DFT results

At the HSE06 level, Na substituting for Hf (site 1 of 2) in Hf5TiN6 in R32 (1 in 20) shows a DOS near EF (about ±0.4 eV) of 0.201 states/eV per atom.
According to rVV10, trigonal MoVS3Se in P3m1 has a DOS near EF (about ±0.4 eV) of 0.248 states/eV per atom, a spin polarization around the Fermi energy of -33.68 % and a highest spin moment of any atom of 0.816 Bohr magnetons.